When Al substituting for Ge in BaPt4Ge12 (space group Im-3) (8.33% Al) is calculated with HSE12s, the density of states N(E) averaged over approximately E_F ± 0.4 eV is 0.379 states/eV per atom. We ran HSE06 on the (100) surface plane of ZrPd6Au2 (space group No. 12) (8.4 Å thick film) and found that its calculated electronic band gap is 0.00 eV. When LaY2Lu3N6 (space group No. 12) is calculated with r²SCAN (remark: doubtful: the cell and its end members may not have kept one structure), the ΔH_mix relative to LaY5N6 (C2/m) and LaLu5N6 (C2/m) is 8.437 meV atom⁻¹. We ran LDA on Rb2MgSnTe4 (space group No. 121) and found that its mean atomic volume is 33.4 A^3/atom. When a slab cut parallel to the (100) plane of Fe4Ni5 (slab thickness ca. 11 Å, Miller indices {110} in the underlying cubic lattice, Co substitution at the outermost Fe positions) is calculated with HISS, the density of states N(E) averaged over approximately E_F ± 0.2 eV is 0.221 states/eV per atom, the near-E_F spin polarization is 7.30 % and the maximum atom-resolved spin moment is 3.355 μB. We ran r²SCAN on the (110) surface plane of Pd4AgO8 (space group No. 12) (10.4 Å thick film) and found that its mean distance to the closest neighbouring atom is 1.993 Å, its film thickness measured between the outermost atomic centers is 9.305 Å and its shortest nearest-neighbor distance is 1.904 Å. We ran r²SCAN on the Cl_B defect in AlB2-type yttrium diboride (substitution level 1/16) (remark: doubtful) and found that its energy of substitution is 0.82 eV. When Rb2TiBr2Cl4 (space group No. 139) is calculated with HSE06, the Debye characteristic temperature from elastic data is 143.1 K. We ran HISS on the (010) surface plane of MgHg2S3 (space group No. 44) (12.3 Å thick film) and found that its E_vac − E_CBM is 4.56 eV. When cadmium metaniobate (space group No. 38) is calculated with HSE06, the enthalpy of formation is -2.36 eV atom⁻¹. We ran LDA on a (001) film of MnGaSn (about 12 Å thick, with In for the outermost Sn) and found that its WF is 4.51 eV. When the (110) surface plane of NbCoCuIn (space group No. 216) (8.7 Å thick film) is calculated with PBEsol, the surface energy per unit area is 1.88 J m⁻². We ran PBEsol on the (100) surface plane of HfNbAu (space group No. 129) (8.5 Å thick film) and found that its WF is 3.87 eV. We ran PBEsol on Ba4Mo2SO7 (space group C2/m) and found that its mean atomic volume is 16.4 A^3/atom. We ran r²SCAN on the Pd_Ru defect in B2 ruthenium monoaluminide (space group No. 221) (substitution level 1/16) and found that its energy of substitution is -0.98 eV. When the V_Al^0 defect in YAgAl2 (space group No. 12) (36-atom supercell) is calculated with PBEsol, the density of states N(E) averaged over approximately E_F ± 0.4 eV is 0.552 states/eV per atom. When the Cr_W^0 defect in WCr2PtN (space group No. 123) (40-atom supercell) is calculated with PBEsol, the density of states N(E) averaged over approximately E_F ± 0.4 eV is 0.936 states/eV per atom, the near-E_F spin polarization is 1.56 %, the total magnetic moment per cell is 1.319 μB and the maximum atom-resolved spin moment is 1.517 μB. When the (11-20) surface plane of Ti2FeCoSb2 (space group No. 160) (8.2 Å thick film) is calculated with PBEsol, the calculated electronic band gap is 0.00 eV. When the (100) surface of Tl2MnSiSe4 (space group I-42m) (11.9 Å film) is calculated with PBEsol (remark: not the ground state), the E_vac − E_CBM is 5.04 eV. When Os5Ru4As6 (space group R3) is calculated with HSE06, the density of states N(E) averaged over approximately E_F ± 0.4 eV is 0.505 states/eV per atom. We ran PBEsol on the Sn_V defect in paramontroseite vanadium(IV) oxide (substitution level 1/8) and found that its density of states N(E) averaged over approximately E_F ± 0.4 eV is 0.512 states/eV per atom, its near-E_F spin polarization is 90.52 %, its total magnetic moment per cell is 7 μB and its maximum atom-resolved spin moment is 0.928 μB. We ran PET-MAD-S 1.6 (machine-learned potential) on the B_C defect (site 3 of 5) in Nb2Si3C5 (space group No. 156) (substitution level 1/20) and found that its energy of substitution is 1.35 eV. We ran LDA on the (110) surface plane of Ti8C3N2 (space group No. 12) (10.2 Å thick film) and found that its density of states N(E) averaged over approximately E_F ± 0.2 eV is 0.869 states/eV per atom. We ran PBEsol on the (110) surface plane of TaCu2Zn3 (space group No. 123) (8.0 Å thick film) and found that its density of states N(E) averaged over approximately E_F ± 0.2 eV is 0.491 states/eV per atom. When Ti3Cu2Al4 (space group No. 12) is calculated with LDA, the calculated electronic band gap is 0.00 eV. We ran r2SCAN+rVV10 on the (110) surface plane of V3Ir (space group No. 225) (8.4 Å thick film) and found that its WF is 4.91 eV. When Cd substituting for In in InGa3N4 (space group R3m) (1 in 4) is calculated with MS1 (remark: doubtful: it includes the strain energy of another functional's geometry), the energy of substitution is 2.03 eV. We ran r²SCAN on a neutral N vacancy (site 2 of 3) in InAl2N3 (space group Cc) (36-atom cell) and found that its average outward relaxation of the first-neighbor shell around the defect is 0.018 Å and its maximum change in position of a host atom is 0.316 Å. When the (001) surface plane of Sr2CuGe2 (space group No. 12) (9.9 Å thick film) is calculated with PET-OMat-S (machine-learned potential), the surface energy per unit area is 0.69 J m⁻². When the Au_Pd defect (site 1 of 3) in PtPd5Ag4 (space group No. 123) (substitution level 1/20) is calculated with GAM, the density of states N(E) averaged over approximately E_F ± 0.4 eV is 0.761 states/eV per atom. We ran SevenNet-l3i5 (machine-learned potential) on TiIrGe (space group No. 62) and found that its enthalpy of formation is -0.74 eV atom⁻¹. We ran SevenNet-0 (machine-learned potential) on Ti4VGe3 (space group No. 140) and found that its mean atomic volume is 15.6 A^3/atom.